NbTaP2 (P-6m2), -3% uniaxial strain along [1-100], other dimensions held
functional: optB88-vdW
density of states within about 0.2 eV of the Fermi level: 0.169 states/eV per atom
mean Fermi velocity: 3.605 10⁵ m/s

Li2FeO3 (Cmc21), -1% biaxial strain in the (100) plane
functional: PBEsol0
remark: doubtful: the step to a band edge, which was taken from another method's bands, may not hold here
calculated smallest direct gap: 2.970 eV